Calculated properties

Crystal	Symmetry	System	Method	Remark	Result
CB4Cl6O	R3m, #160	P = 1 GPa	HSE06+D3	-	calculated electronic band gap 5.3 eV
NbMnNi2	I4/mmm	spins 120° spiral	DFT-LDA	-	DOS near EF (about ±0.4 eV) 1.079 states/eV per atom; max. atomic spin moment ms 1.388 μ_B; energy relative to the solution from a ferromagnetic initial guess 105.6 meV per Mn atom
BAl4P4As	I-4	-	r²SCAN	-	mass per unit volume 2.800 g/cm3; mean distance to the closest neighbouring atom 2.204 angstrom; lattice constant a 8.399 angstrom; unit cell dimension c 5.339 angstrom; average nearest-neighbor distance at the 4-coordinate B site 2.027 angstrom
Sc2CoIn8	P4/mmm	-	r²SCAN	-	DOS near EF (about ±0.4 eV) 0.421 states/eV per atom
Ag4C4N4Te3S	Pm, #6	(001) biaxial strain, ε = +4.5%	evGW0@r2SCAN	-	calculated electronic band gap 3.1 eV
In2AgAu3Sn3	P3m1	+4.5% shear strain between [11-20] and [0001]	r²SCAN	-	strain energy 2.017 meV per atom; shear stress τ 0.716 GPa
Ni3Ag3Sn2	P4mm, #99	-	PET-OMat-S (machine-learned potential)	doubtful: it relaxed to a cell whose proportions differ from the given one's by over 8%	volume 16 Å³/atom
SrAlO3	Pm-3m, #221	-	r²SCAN	-	DOS near EF (about ±0.2 eV) 0.750 states/eV per atom
MgGdPd4In2	R-3m, #166	-	GGA-PBEsol	-	ΔHf -0.7 eV per atom
Co3Fe	Pmmn, #59	-	r²SCAN	-	magnetic moment 2.0 μB/atom
Lu2C2N4O	C2/c	-1.5% biaxial strain in the (001) plane, other dimensions held	HSE	-	mean distance to the closest neighbouring atom 1.558 angstrom; smallest first-neighbour distance of nitrogen 1.217 angstrom; maximum first-shell N–neighbour separation r_max 1.225 angstrom
PtNb2S6	P-1, #2	P-1 configuration	r2SCAN+D3(BJ)	doubtful: the cell's symmetry or starting geometry may have kept it from a lower structure	energy relative to the ordered C2/m structure 0.483 meV per atom
Mg5ZnS2Te4	Cm, #8	-	HSE	-	calculated minimum direct band gap 2.622 eV
SrNb2O5	Cmmm, #65	-	GGA-PBEsol	-	DOS near EF (about ±0.4 eV) 0.216 states/eV per atom; Hill-averaged shear modulus GH 104.4 GPa; Young's modulus E in the Hill approximation 267.3 GPa; ω_max(Γ) of the simulation cell 662.4 cm⁻¹; VRH Poisson's ratio 0.280; longitudinal wave speed cL in a polycrystal 7.550 km/s
Pd5AuAgIn5	Cm	+0.5% biaxial strain in the (100) plane	GGA-PBEsol	-	DOS near EF (about ±0.4 eV) 0.386 states/eV per atom; strain energy 0.515 meV per atom; average in-plane stress (tensile positive) 0.925 GPa
PbGe2Se3	P21/m, #11	-	PET-OMat-S (machine-learned potential)	-	ΔHf -0.3 eV per atom